Computed values

| Formula | Space group | Method | Result |
|---|---|---|---|
| half-Heusler TaCoSn | F-43m, no. 216 | r²SCAN | ratio of bulk to shear moduli (K/G) 1.88; longitudinal sound velocity vL 5.17 km s⁻¹; vt 2.88 km s⁻¹; Debye sound velocity vD 3.21 km s⁻¹; θD 370 K; κph,min 0.91 W/m-K |
| AgW6Te6 | C2/m, no. 12 | r2SCAN+rVV10 | resistivity × MFP, worst axis 222 ×10⁻¹⁶ Ω m² |
| Cs3Tl2NpBr9 | P-3m1 | r2SCAN+rVV10 | electron density-of-states effective mass 9.2 m0; electron effective density of states (Nc) at 300 K 7e+20 cm⁻³; energy difference from the first conduction band to the next with the same spin 0.00 eV; effective mass of holes 0.86 m0; valence band DOS mass 0.81 m0; VB effective density of states at 300 K 1.8e+19 cm⁻³ |
| La4CoAl | P21/m, no. 11 | r²SCAN | aluminum 3p occupation number per atom 2.1; occupied Al 3p band centre relative to EF -1.18 eV |
| niobium ditelluride | Fmm2, no. 42 | r2SCAN+rVV10 | unsigned on-site spin magnetic moment (Nb, w/ SOC) 0.60 μB; total spin mag. moment incl. SO coupling 0.86 μB per formula unit |
| FeNi3B2 | Fmm2, no. 42 | r²SCAN | magnetic moment on the iron atom 2.55 μB; magnetic moment on the boron atom -0.06 μB |
| V2O5 | Cc | r²SCAN | ratio of bulk to shear moduli (K/G) 1.32; longitudinal sound velocity vL 4.54 km s⁻¹; vt 2.79 km s⁻¹; Debye sound velocity vD 3.08 km s⁻¹; θD 385 K; κph,min 1.0 W/m-K |
| Ca2Rh3Ir3B4 | P2/m, no. 10 | r²SCAN | L* value 74; a* value -4; color parameter b* 5; chroma in the CIE L*a*b* colour space 7 |